Relaxed structures from a DFT study of Zn on Hf's site near the interface of amorphous HfO2 on amorphous InGa3Zn2O8

They can include metastable forms and reference structures, such as a clean host or a free molecule. Learned potentials proposed many of the starting structures, and made any amorphous part.

A periodic cell (Ga30Hf39In10O160Zn21, charge -1, net moment 1 μB), relaxed in r2SCAN:
260
Lattice="11 0 0 0 11 0 0 0 25.96" pbc="T T T"
O 6.301 8.332 0.002
Ga 0.851 4.832 0.171
O 0.607 1.311 0.368
Ga 1.811 9.325 0.542
O 4.509 5.725 0.72
O 4.287 10.964 0.661
O 0.574 7.982 0.755
O 10.248 5.815 0.934
O 3.456 8.435 0.905
Zn 4.751 1.872 0.974
In 9.716 2.419 1.084
O 7.66 9.942 1.33
Zn 7.257 0.838 1.717
O 1.819 5.482 1.663
O 7.185 5.851 1.696
Zn 7.079 7.951 1.798
In 9.753 9.814 1.836
O 1.002 10.325 1.917
Ga 1.38 1.269 2.117
O 6.205 2.595 2.131
Zn 5.715 4.554 2.072
Ga 4.502 9.751 2.092
O 3.138 2.001 2.162
Ga 0.491 6.751 2.244
O 9.05 7.777 2.332
O 0.575 3.01 2.377
In 3.457 6.748 2.446
O 9.322 0.847 2.48
O 8.874 3.693 2.549
Ga 8.887 5.574 2.534
Zn 2.623 3.821 2.675
O 5.236 8.057 2.851
O 5.759 0.037 3.005
O 1.684 7.833 3.143
O 4.237 4.881 3.347
O 10.584 5.768 3.543
O 3.318 10.143 3.451
Zn 7.543 2.831 3.632
Zn 4.037 0.985 3.693
Ga 1.478 9.642 3.72
Ga 0.173 4.048 3.887
O 1.164 0.731 4.047
O 10.298 9.632 3.993
O 8.174 6.028 4.294
In 10.081 0.784 4.524
O 1.909 4.266 4.54
In 9.075 7.923 4.497
Ga 6.756 10.643 4.485
Ga 5.473 7.847 4.699
O 7.118 8.871 4.672
O 3.493 6.886 4.843
O 8.019 0.984 4.944
O 10.255 2.945 5.033
O 6.569 3.572 5.056
Ga 3.483 5.032 5.14
O 3.675 1.946 5.254
Ga 7.244 5.154 5.592
O 1.622 9.313 5.581
O 5.922 6.415 5.726
O 5.89 0.231 5.991
In 1.904 1.198 6.015
Ga 2.781 8.025 6.088
Zn 5.068 2.866 6.156
O 4.593 8.685 6.301
O 9.767 7.872 6.454
O 10.841 0.327 6.577
Zn 0.019 9.317 6.701
Ga 7.477 1.103 6.806
Ga 10.471 3.381 6.807
O 4.076 4.506 6.812
Ga 4.769 10.354 7.116
O 10.611 5.143 7.214
O 1.099 2.646 7.306
O 8.003 5.112 7.299
Zn 5.702 7.259 7.401
O 3.065 10.997 7.389
O 6.319 2.338 7.544
O 9.129 2.314 7.583
Ga 9.162 6.563 7.609
O 2.096 7.424 7.68
O 8.378 10.71 7.726
Zn 1 5.869 8.21
O 7.445 7.615 8.224
Ga 9.932 0.654 8.256
O 0.469 9.771 8.645
O 5.809 10.323 8.608
Ga 4.278 4.65 8.73
In 7.705 3.518 8.812
Ga 7.513 9.403 8.844
O 4.605 6.678 8.861
Ga 2.245 10.325 8.904
Zn 1.888 2.59 8.978
O 3.854 2.851 9.149
Zn 5.526 1.498 9.186
O 10.278 6.822 9.178
Ga 2.919 7.397 9.415
O 6.043 4.631 9.515
O 2.472 5.452 9.519
O 3.513 9.177 9.589
O 7.378 1.667 9.78
O 1.998 0.755 9.98
Ga 10.796 8.64 9.987
O 9.02 9.218 10.04
O 10.04 1.017 10.093
In 6.379 6.628 10.157
O 8.958 4.066 10.52
O 6.523 8.839 10.517
O 1.41 7.774 10.579
Ga 9.665 5.803 10.651
Ga 4.935 9.881 10.675
O 4.894 0.707 10.802
O 1.372 3.155 10.751
Ga 8.365 0.922 11.066
Zn 0.59 0.31 11.198
In 3.368 2.016 11.236
O 8.222 6.749 11.155
Ga 2.006 4.908 11.313
O 0.135 5.267 11.592
Ga 8.087 8.703 11.668
O 3.617 4.041 11.756
O 5.128 6.686 11.833
O 0.077 9.513 11.821
In 10.561 3.065 11.88
Zn 7.87 3.937 12.308
O 8.209 10.528 12.28
O 4.608 9.403 12.408
Ga 1.103 7.997 12.489
O 7.991 1.994 12.55
Ga 4.812 5.094 12.577
O 10.907 1.227 12.797
O 2.114 6.279 12.81
O 2.766 0.875 12.861
O 6.282 4.237 13.198
Zn 5.733 8.045 13.191
O 10.571 7.292 13.339
O 7.635 8.118 13.348
O 9.48 4.279 13.397
Zn 10.038 10.403 13.365
O 1.109 3.503 13.521
Zn 3.45 10.171 13.623
Hf 0.215 5.389 13.804
O 2.072 8.626 14.015
Hf 7.357 0.922 14.192
Hf 1.548 1.668 14.224
O 4.218 5.293 14.38
Zn 8.9 7.317 14.556
Hf 3.119 6.972 14.718
O 5.688 2.056 14.843
O 4.89 7.966 14.95
O 0.342 10.72 14.903
O 8.739 10.689 14.918
Hf 5.553 4.037 15.184
O 8.474 2.203 15.324
O 1.601 5.707 15.326
O 5.934 10.617 15.251
Zn 8.851 4.139 15.432
O 3.019 10.75 15.443
O 3.069 2.5 15.496
O 9.976 5.782 15.492
O 7.126 5.091 15.791
O 0.573 1.912 15.988
Hf 9.857 0.896 16.14
O 7.893 7.894 16.149
Hf 4.521 0.945 16.166
Hf 1.39 9.496 16.165
Hf 6.12 8.897 16.395
O 2.653 7.811 16.566
O 10.864 8.028 16.639
O 10.969 4.02 17.046
Hf 0.48 6.065 16.963
O 5.18 4.026 17.142
Hf 1.851 3.001 17.178
O 10.183 10.376 17.501
O 5.926 1.268 17.633
O 5.401 7.284 17.579
Hf 9.084 8.529 17.708
Hf 6.747 5.702 17.798
O 4.843 9.836 17.82
O 3.447 1.838 17.924
O 9.423 1.765 17.948
O 8.315 4.262 17.884
O 7.447 9.759 17.88
O 2.071 10.142 17.886
O 2.126 4.895 17.983
Hf 3.595 8.177 18.404
O 0.999 1.895 18.708
O 8.186 6.895 18.658
Hf 5.236 2.872 18.835
Hf 10.079 3.576 18.812
O 10.707 5.79 18.863
O 1.61 7.608 19.024
Hf 6.37 10.987 19.216
Hf 10.016 0.382 19.298
Hf 2.619 0.516 19.352
O 5.972 4.831 19.436
O 10.069 8.481 19.537
O 3.775 6.531 19.67
O 6.879 2.115 19.837
Hf 1.729 5.691 19.86
O 4.599 0.947 20.017
O 8.735 4.521 20.069
O 3.235 9.484 20.091
O 8.296 10.813 20.149
O 0.737 10.806 20.213
O 0.633 3.98 20.343
O 4.11 3.445 20.434
Hf 9.425 6.489 20.372
O 9.791 2.084 20.5
Hf 0.904 8.788 20.533
O 6.101 9.722 20.917
Hf 4.691 5.335 21.128
O 2.337 1.606 21.179
Hf 7.641 3.239 21.303
O 0.341 6.819 21.26
O 8.048 7.661 21.323
Hf 0.532 2.338 21.494
O 2.601 5.584 21.707
Hf 8.05 9.605 21.817
Hf 4.338 9.039 21.85
O 10.207 9.492 21.928
Hf 4.191 2.009 22.001
O 6.591 4.864 21.957
O 5.277 7.165 22.014
O 2.262 8.428 22.14
O 9.087 5.544 22.321
O 6.215 2.133 22.507
O 4.206 10.95 22.522
O 4.205 3.968 22.892
Hf 7.203 6.618 22.893
O 8.674 2.777 22.988
Hf 1.61 6.741 23.047
O 0.442 3.468 23.129
O 0.392 0.922 23.224
O 7.195 8.656 23.504
O 8.62 10.746 23.504
Hf 10.612 10.154 23.735
Hf 9.612 4.385 23.888
O 0.274 8.194 23.929
O 3.149 1.7 24.029
O 4.273 8.908 24.009
Hf 7.092 2.168 24.408
O 3.092 6.348 24.381
O 0.299 5.777 24.492
O 5.794 5.936 24.454
Hf 1.239 2.162 24.644
O 8.53 6.435 24.617
Hf 3.903 10.846 24.553
O 6.049 0.283 24.684
Hf 4.12 4.459 24.773
O 1.915 10.269 24.95
O 8.008 3.885 25.104
Hf 7.464 9.929 25.156
Hf 4.629 7.432 25.337
O 5.398 2.98 25.393
Hf 10.176 7.344 25.375
O 10.654 3.479 25.521
O 2.309 3.808 25.46
O 9.57 9.379 25.52
Zn 7.195 5.473 25.795
O 8.192 1.238 25.893

A periodic cell (Ga30Hf39In10O160Zn21, charge +1, net moment 1 μB), relaxed in r2SCAN:
260
Lattice="11 0 0 0 11 0 0 0 25.96" pbc="T T T"
O 6.339 8.32 0
Ga 0.862 4.828 0.209
O 0.624 1.308 0.37
Ga 1.824 9.316 0.552
O 4.531 5.704 0.714
O 4.3 10.969 0.668
O 0.583 7.979 0.793
O 3.478 8.43 0.903
Zn 4.762 1.875 0.99
O 10.256 5.807 0.968
In 9.721 2.421 1.086
O 7.659 9.945 1.337
Zn 7.259 0.837 1.721
O 1.832 5.481 1.698
O 7.19 5.844 1.693
Zn 7.082 7.943 1.8
In 9.767 9.813 1.834
O 1.026 10.329 1.929
Ga 1.392 1.271 2.119
Zn 5.716 4.559 2.075
Ga 4.506 9.754 2.099
O 3.15 2.005 2.181
O 6.207 2.604 2.155
Ga 0.506 6.752 2.281
O 9.042 7.779 2.325
O 0.583 3.013 2.382
In 3.467 6.753 2.443
O 9.326 0.845 2.474
Ga 8.895 5.572 2.526
O 8.882 3.69 2.567
Zn 2.636 3.819 2.707
O 5.233 8.056 2.862
O 5.76 0.044 3.007
O 1.706 7.837 3.165
O 4.243 4.9 3.378
O 3.337 10.14 3.476
Zn 7.541 2.831 3.641
O 10.581 5.777 3.572
Zn 4.037 0.988 3.706
Ga 1.496 9.646 3.73
Ga 0.169 4.049 3.888
O 10.296 9.627 3.994
O 1.165 0.735 4.059
O 8.15 6.04 4.272
In 10.073 0.783 4.5
In 9.053 7.933 4.486
Ga 6.736 10.633 4.49
O 1.903 4.253 4.572
Ga 5.435 7.863 4.718
O 7.091 8.866 4.706
O 8.003 0.973 4.936
O 3.468 6.905 4.887
O 10.244 2.944 5.034
O 6.606 3.527 5.132
Ga 3.461 5.057 5.165
O 3.674 1.935 5.281
Ga 7.204 5.178 5.543
O 1.621 9.332 5.6
O 5.871 6.409 5.721
O 5.871 0.227 6.007
In 1.884 1.219 6.02
Ga 2.754 8.033 6.134
Zn 5.035 2.895 6.168
O 4.571 8.691 6.365
O 9.725 7.889 6.456
O 10.791 0.311 6.551
Zn 0.007 9.303 6.677
Ga 7.44 1.132 6.766
Ga 10.431 3.384 6.801
O 4.049 4.517 6.853
Ga 4.725 10.382 7.132
O 1.034 2.624 7.331
O 10.521 5.133 7.283
O 7.921 5.192 7.269
O 3.021 0.02 7.422
Zn 5.641 7.214 7.415
O 6.265 2.323 7.597
O 9.049 2.307 7.551
Ga 9.111 6.605 7.619
O 2.024 7.44 7.717
O 8.276 10.756 7.781
Ga 9.906 0.615 8.193
Zn 0.92 5.879 8.248
O 7.38 7.644 8.234
In 7.674 3.616 8.666
O 0.389 9.806 8.656
O 5.732 10.431 8.675
Ga 4.18 4.667 8.781
O 4.528 6.662 8.896
Ga 7.448 9.416 8.853
Ga 2.177 10.343 8.92
Zn 1.723 2.637 9.046
Zn 5.417 1.586 9.204
O 3.757 2.854 9.182
O 10.187 6.881 9.211
Ga 2.832 7.395 9.457
O 5.986 4.63 9.59
O 2.35 5.462 9.58
O 3.439 9.185 9.619
O 1.92 0.776 9.998
O 9.905 0.998 10.011
Ga 10.718 8.67 10.002
O 7.147 2.026 10.066
O 8.953 9.309 10.098
In 6.31 6.655 10.19
O 8.838 4.163 10.419
O 6.439 8.843 10.488
O 1.323 7.829 10.615
Ga 4.894 9.921 10.606
Ga 9.531 5.864 10.684
O 4.812 0.755 10.813
O 1.118 3.157 10.786
Ga 8.322 0.939 10.996
Zn 0.453 0.421 11.163
O 8.13 6.866 11.202
In 3.24 2.036 11.266
Ga 1.789 4.852 11.392
Zn 7.185 3.484 11.519
O 3.478 4.078 11.701
O 10.947 5.347 11.712
Ga 7.988 8.806 11.678
O 5.012 6.806 11.855
O 0.034 9.577 11.886
In 10.227 3.175 12.09
O 7.78 10.663 12.198
O 4.652 9.552 12.414
O 8.307 2.13 12.46
Ga 4.663 5.161 12.493
Ga 1.093 8.041 12.524
O 10.871 1.27 12.803
O 2.066 6.334 12.833
O 2.705 0.914 12.916
O 6.18 4.222 12.868
Zn 5.699 8.117 13.194
O 1.135 3.673 13.395
O 7.598 8.255 13.389
O 10.567 7.403 13.493
Zn 10.321 10.396 13.509
O 9.527 4.372 13.749
Zn 3.476 10.282 13.663
Hf 0.204 5.488 13.939
O 2.134 8.679 14.021
Hf 7.418 0.804 14.067
Hf 1.431 1.854 14.151
O 4.245 5.272 14.339
O 5.692 1.966 14.435
Zn 8.905 7.458 14.592
Hf 3.165 6.964 14.696
O 8.925 10.66 14.798
Hf 5.682 3.976 14.917
O 4.91 8.005 14.948
O 0.557 10.932 15.052
O 8.371 2.135 15.293
O 6.14 10.646 15.298
O 1.658 5.752 15.383
O 2.924 2.326 15.459
Zn 8.895 4.179 15.547
O 7.061 5.142 15.624
O 3.357 10.619 15.572
O 10.079 5.971 15.726
O 0.332 2.302 15.845
Hf 9.842 0.999 16.138
Hf 4.694 1.131 16.074
Hf 1.627 9.585 16.142
O 7.911 7.822 16.227
Hf 6.145 8.929 16.468
O 2.69 7.72 16.608
O 10.987 8.194 16.625
O 5.076 3.301 16.672
Hf 0.779 6.37 17.111
Hf 1.911 2.886 17.159
O 0.364 4.239 17.221
O 8.716 4.426 17.449
O 5.462 7.195 17.516
O 10.117 10.475 17.508
O 5.995 1.107 17.634
Hf 7.072 5.837 17.596
Hf 9.186 8.594 17.735
O 3.491 1.777 17.947
O 9.454 1.88 17.948
O 7.506 9.73 17.892
O 2.115 10.113 17.933
O 4.958 9.656 18.028
O 2.263 4.821 18.055
Hf 3.72 8.042 18.449
O 1.005 1.754 18.581
Hf 5.344 2.808 18.705
O 8.32 6.957 18.701
Hf 10.092 3.67 18.814
O 6.166 4.656 18.841
O 10.797 5.841 18.9
O 1.681 7.517 18.974
Hf 10.11 0.453 19.282
Hf 6.443 10.93 19.273
Hf 2.702 0.477 19.369
O 10.196 8.519 19.522
O 3.836 6.39 19.701
O 6.958 2.067 19.802
O 4.661 0.907 20.041
Hf 1.757 5.642 19.968
O 8.793 4.542 20.069
O 3.253 9.394 20.12
O 8.401 10.792 20.149
O 0.707 3.931 20.308
O 0.803 10.832 20.265
O 4.37 3.473 20.407
Hf 9.486 6.489 20.406
O 9.833 2.13 20.501
Hf 0.99 8.804 20.537
O 6.174 9.733 20.997
O 2.403 1.708 21.114
Hf 7.71 3.214 21.258
Hf 4.663 5.312 21.28
O 0.416 6.82 21.28
O 8.111 7.68 21.321
Hf 0.567 2.316 21.536
O 6.638 4.897 21.795
O 2.617 5.559 21.796
Hf 8.145 9.619 21.837
Hf 4.384 9.049 21.886
Hf 4.268 2.001 21.967
O 5.305 7.175 22.029
O 10.305 9.473 21.961
O 2.294 8.434 22.192
O 9.125 5.582 22.356
O 6.27 2.146 22.494
O 4.208 10.966 22.525
O 4.242 3.96 22.911
Hf 7.257 6.63 22.884
O 8.711 2.795 22.98
O 0.479 3.482 23.136
Hf 1.618 6.771 23.119
O 0.454 0.928 23.223
O 7.273 8.643 23.517
O 8.691 10.749 23.524
Hf 10.686 10.153 23.77
Hf 9.635 4.391 23.904
O 0.299 8.187 23.987
O 4.317 8.921 24.025
O 3.177 1.714 24.051
Hf 7.122 2.167 24.403
O 5.82 5.922 24.429
O 3.121 6.349 24.405
O 0.316 5.78 24.537
O 8.546 6.422 24.641
Hf 3.922 10.863 24.566
O 6.075 0.279 24.67
Hf 1.271 2.178 24.663
Hf 4.142 4.446 24.816
O 1.926 10.257 24.953
O 8.031 3.875 25.111
Hf 7.498 9.933 25.16
Hf 4.666 7.431 25.334
O 5.426 2.972 25.405
Hf 10.175 7.339 25.419
O 10.673 3.48 25.533
O 2.33 3.814 25.496
O 9.601 9.386 25.551
Zn 7.203 5.462 25.793
O 8.201 1.231 25.902

A periodic cell (Ga30Hf39In10O160Zn21), relaxed in r2SCAN:
260
Lattice="11 0 0 0 11 0 0 0 25.96" pbc="T T T"
Ga 0.821 4.82 0.165
O 0.583 1.298 0.378
Ga 1.795 9.306 0.542
O 4.489 5.713 0.705
O 0.595 7.926 0.698
O 4.279 10.955 0.66
O 10.211 5.801 0.906
O 3.451 8.429 0.903
Zn 4.733 1.865 0.989
In 9.701 2.413 1.09
O 7.632 9.932 1.33
Zn 7.238 0.831 1.729
O 1.795 5.47 1.653
O 7.184 5.854 1.665
Zn 7.071 7.947 1.813
In 9.728 9.819 1.847
O 0.969 10.299 1.909
Ga 1.362 1.258 2.125
O 6.192 2.591 2.13
Zn 5.714 4.553 2.068
Ga 4.49 9.746 2.099
O 3.119 1.992 2.162
Ga 0.468 6.745 2.225
O 9.062 7.78 2.318
O 0.556 3.004 2.374
In 3.435 6.743 2.45
O 9.298 0.842 2.486
O 8.846 3.682 2.545
Ga 8.87 5.557 2.53
Zn 2.616 3.817 2.67
O 5.225 8.05 2.846
O 5.744 0.032 3.015
O 1.659 7.827 3.126
O 4.231 4.884 3.337
O 3.294 10.14 3.442
O 10.567 5.757 3.523
Zn 7.526 2.817 3.64
Zn 4.021 0.978 3.697
Ga 1.456 9.632 3.72
Ga 0.175 4.047 3.886
O 1.151 0.723 4.039
O 10.288 9.633 4.001
O 8.151 6.034 4.273
In 10.073 0.787 4.531
O 1.909 4.275 4.531
In 9.074 7.917 4.493
Ga 6.75 10.64 4.492
Ga 5.469 7.842 4.697
O 7.116 8.867 4.658
O 3.489 6.891 4.836
O 8.012 0.988 4.946
O 10.258 2.949 5.037
O 6.554 3.579 5.053
Ga 3.486 5.034 5.138
O 3.668 1.944 5.256
Ga 7.241 5.156 5.586
O 1.621 9.309 5.58
O 5.92 6.415 5.73
O 5.895 0.228 6.004
In 1.902 1.182 6.015
Ga 2.787 8.029 6.092
Zn 5.064 2.861 6.16
O 4.599 8.685 6.302
O 9.776 7.866 6.446
O 10.845 0.327 6.576
Zn 0.019 9.318 6.702
Ga 7.482 1.103 6.812
Ga 10.487 3.384 6.809
O 4.075 4.507 6.813
Ga 4.778 10.349 7.128
O 10.628 5.141 7.235
O 1.108 2.636 7.31
O 8.018 5.116 7.285
Zn 5.726 7.271 7.402
O 3.073 10.994 7.39
O 6.329 2.344 7.543
O 9.141 2.318 7.583
Ga 9.18 6.562 7.608
O 2.113 7.427 7.688
O 8.392 10.716 7.734
Zn 1.024 5.872 8.219
O 7.468 7.618 8.232
Ga 9.946 0.665 8.259
O 0.48 9.78 8.648
O 5.823 10.321 8.619
Ga 4.305 4.661 8.727
In 7.724 3.528 8.8
Ga 7.535 9.405 8.849
O 4.633 6.687 8.866
Ga 2.257 10.328 8.907
Zn 1.925 2.594 8.968
Zn 5.547 1.51 9.191
O 3.884 2.863 9.157
O 10.3 6.839 9.178
Ga 2.945 7.404 9.417
O 6.071 4.637 9.521
O 2.505 5.46 9.53
O 3.53 9.184 9.592
O 7.4 1.681 9.778
O 2.023 0.762 9.981
Ga 10.816 8.646 9.988
O 10.06 1.04 10.1
O 9.042 9.234 10.053
In 6.403 6.633 10.164
O 8.991 4.078 10.511
O 6.547 8.842 10.525
O 1.433 7.784 10.586
Ga 9.696 5.819 10.65
Ga 4.96 9.889 10.665
O 4.927 0.714 10.811
O 1.423 3.163 10.751
Ga 8.379 0.934 11.068
Zn 0.612 0.318 11.192
In 3.397 2.02 11.235
O 8.249 6.755 11.166
Ga 2.058 4.91 11.319
O 0.177 5.275 11.58
Ga 8.109 8.713 11.671
In 10.597 3.075 11.84
O 3.665 4.039 11.79
O 5.154 6.683 11.848
O 0.106 9.531 11.828
Zn 7.899 3.944 12.272
O 8.226 10.546 12.292
O 4.63 9.403 12.4
O 7.986 2.01 12.547
Ga 1.138 8.014 12.486
Ga 4.862 5.093 12.608
O 10.92 1.245 12.793
O 2.153 6.283 12.825
O 2.782 0.875 12.86
Zn 5.753 8.052 13.19
O 6.379 4.326 13.256
O 10.605 7.308 13.325
O 9.521 4.287 13.369
O 7.657 8.137 13.354
Zn 10.06 10.409 13.359
O 1.136 3.517 13.511
Zn 3.48 10.18 13.611
Hf 0.248 5.405 13.782
O 2.1 8.626 14.029
Hf 7.389 0.914 14.182
Hf 1.553 1.682 14.195
O 4.281 5.293 14.422
Zn 8.929 7.347 14.548
Hf 3.148 6.955 14.722
O 5.729 2.074 14.838
O 0.359 10.724 14.904
O 8.767 10.686 14.927
O 4.904 7.977 14.956
Hf 5.642 4.042 15.212
O 8.515 2.199 15.312
Zn 8.931 4.128 15.338
O 1.625 5.688 15.333
O 5.953 10.633 15.263
O 3.064 10.743 15.441
O 3.103 2.507 15.459
O 9.995 5.82 15.465
O 0.617 1.908 15.989
O 7.241 4.984 15.966
Hf 9.885 0.901 16.143
Hf 4.534 0.977 16.149
O 7.876 7.905 16.143
Hf 1.437 9.501 16.122
Hf 6.112 8.917 16.397
O 2.652 7.794 16.575
O 10.867 8.06 16.629
Hf 0.486 6.102 16.94
O 10.956 4.037 16.989
Hf 1.902 3.054 17.11
O 5.152 4.032 17.151
O 10.126 10.396 17.532
O 5.915 1.279 17.646
O 5.379 7.287 17.592
Hf 9.075 8.549 17.686
Hf 6.684 5.746 17.833
O 3.432 1.847 17.899
O 4.841 9.831 17.857
O 7.432 9.762 17.897
O 2.061 10.167 17.863
O 9.443 1.796 17.95
O 2.103 4.917 17.994
O 8.304 4.267 18.382
Hf 3.561 8.2 18.419
O 8.176 6.9 18.646
O 1.005 2.042 18.696
Hf 10.276 3.535 18.812
O 10.703 5.76 18.847
Hf 5.219 2.881 18.853
O 1.57 7.636 19.024
Hf 6.32 10.975 19.222
Hf 9.922 0.393 19.318
Hf 2.59 0.547 19.333
O 5.889 4.879 19.442
O 10.035 8.468 19.538
O 3.731 6.568 19.692
O 8.588 4.514 19.814
O 6.853 2.151 19.869
Hf 1.709 5.724 19.867
O 4.567 0.949 20.01
O 3.175 9.519 20.098
O 0.683 10.85 20.162
O 8.232 10.825 20.187
Hf 9.43 6.51 20.329
O 4.071 3.438 20.438
O 0.613 4.006 20.404
O 9.771 2.117 20.515
Hf 0.881 8.825 20.541
O 6.071 9.685 20.916
Hf 4.638 5.323 21.139
O 2.316 1.595 21.181
O 0.313 6.839 21.256
Hf 7.641 3.22 21.373
O 8.089 7.621 21.372
Hf 0.515 2.314 21.532
O 2.569 5.586 21.713
Hf 8.022 9.583 21.837
O 6.537 4.84 21.943
Hf 4.302 9.044 21.858
O 10.198 9.514 21.913
Hf 4.167 2.009 22.015
O 5.249 7.154 22.016
O 9.053 5.248 22.084
O 2.232 8.437 22.138
O 6.21 2.146 22.51
O 4.199 10.949 22.524
O 4.174 3.962 22.9
Hf 7.127 6.591 22.865
O 8.667 2.692 23.04
O 0.447 3.449 23.145
Hf 1.593 6.742 23.058
O 0.375 0.908 23.226
O 7.152 8.631 23.501
O 8.599 10.708 23.509
Hf 10.594 10.141 23.742
Hf 9.592 4.363 23.862
O 0.24 8.183 23.914
O 3.133 1.689 24.027
O 4.25 8.901 24.009
Hf 7.074 2.15 24.438
O 5.785 5.928 24.449
O 3.08 6.346 24.376
O 0.276 5.759 24.467
O 8.572 6.348 24.456
Hf 3.885 10.838 24.563
O 6.031 0.266 24.678
Hf 1.225 2.146 24.661
Hf 4.097 4.448 24.792
O 1.893 10.262 24.951
O 7.989 3.876 25.097
Hf 7.438 9.909 25.163
Hf 4.614 7.425 25.346
O 5.372 2.969 25.399
Hf 10.148 7.327 25.361
O 10.627 3.462 25.506
O 2.286 3.795 25.464
O 9.543 9.347 25.52
Zn 7.202 5.476 25.767
O 8.176 1.217 25.901
O 6.308 8.295 25.955
